Bi₂DyO₄I [P4/mmm], Pb-for-Bi substitution (PbBi) / DD-RSH-CAM (remark: 4f levels left out) / (+/0) CTL above the VBM 0.09 eV / (+/0) CTL below the CBM 2.51 eV / (0/-) CTL above the VBM 0.34 eV / (0/-) CTL below the CBM 2.26 eV
InSiSe₃ [C2/m], Br-for-Se substitution (BrSe), site multiplicity 4, Wyckoff letter i, coordinates 0.31, 0, 0.39 / r2SCAN+rVV10 with HSE06 band edges / (+/-) CTL above the VBM 0.97 eV / (+/-) CTL below the CBM 0.29 eV
ZnLaSbO [P4/nmm], Sb vacancy defect (VSb) / r2SCAN with HSE06 band edges / (+/-) CTL above the VBM 0.47 eV / (+/-) CTL below the CBM 0.11 eV
Rb2Li14Pb3O14 [No. 71], rubidium antisite on the lithium site, Wyckoff position 16o (0.23, 0.34, 0.13) / HSE06 / (2+/0) CTL above the VBM 1.15 eV / (2+/0) CTL below the CBM 2.28 eV
RhSr₂SbO₆ [P2₁/c], Rh-on-Sr antisite (RhSr) / r2SCAN with HSE06 band edges / (+/0) CTL above the VBM 1.33 eV / (+/0) CTL below the CBM 0.70 eV
AlY₃O₆ [Cmc2₁], H interstitial (Hᵢ) / DD-RSH-CAM / (+/-) CTL above the VBM 4.69 eV / (+/-) CTL below the CBM 2.82 eV
monoclinic NbAlO₄, Mg-for-Al substitution (MgAl) / HSE06 (remark: further charges may be stable) / (0/-) CTL above the VBM 1.21 eV / (0/-) CTL below the CBM 3.46 eV
Nb₂BaO₄ [Pbcm], N-for-O substitution (NO), 8e (0.01, 0.15, 0.5) / r2SCAN with HSE06 band edges / (0/-) CTL above the VBM 0.04 eV / (0/-) CTL below the CBM 1.42 eV
ferroelectric orthorhombic ZrO₂, C-for-O substitution (CO), 4a position with (x, y, z) = (0.13, 0.43, 0.36) / DD-RSH-CAM (remark: further charges may be stable) / (4+/3+) CTL above the VBM 3.20 eV / (4+/3+) CTL below the CBM 3.24 eV / (3+/2+) CTL above the VBM 3.47 eV / (3+/2+) CTL below the CBM 2.97 eV / (2+/0) CTL above the VBM 3.66 eV / (2+/0) CTL below the CBM 2.78 eV
paralaurionite (PbOHCl), C-for-O substitution (CO) / DD-RSH-CAM (remark: further charges may be stable) / (4+/3+) CTL above the VBM 1.57 eV / (4+/3+) CTL below the CBM 3.04 eV / (3+/2+) CTL above the VBM 1.85 eV / (3+/2+) CTL below the CBM 2.76 eV / (2+/+) CTL above the VBM 2.30 eV / (2+/+) CTL below the CBM 2.31 eV
Cu₄Bi₄S₉ [Pnma], Br-for-S substitution (BrS), Wyck. 4c, x/a = 0.03, y/b = 0.25, z/c = 0.88 / r2SCAN with HSE06 band edges (remark: further charges may be stable) / (+/-) CTL above the VBM 1.49 eV / (+/-) CTL below the CBM 0.06 eV
HgAg₂GeS₄ [Pc], Tm-for-Hg substitution (TmHg) / HSE06 (remark: 4f levels left out) / (+/0) CTL above the VBM 1.52 eV / (+/0) CTL below the CBM 0.01 eV
wurtzite BeTe [P6₃mc], Fe-for-Be substitution (FeBe) / HSE06 / (0/-) CTL above the VBM 1.77 eV / (0/-) CTL below the CBM 1.14 eV
Sr2GeSe4 [Ama2], interstitial H / DD-RSH-CAM / (+/-) CTL above the VBM 2.36 eV / (+/-) CTL below the CBM 0.93 eV
In₄CdAs₄Se [R3m], As-on-Se antisite (AsSe) / DD-RSH-CAM / (0/-) CTL above the VBM 0.04 eV / (0/-) CTL below the CBM 0.49 eV
ordered Cd₀.₇₅Zn₀.₂₅Se [P-43m], In-for-Cd substitution (InCd) / HSE06 / (+/0) CTL above the VBM 1.68 eV / (+/0) CTL below the CBM 0.02 eV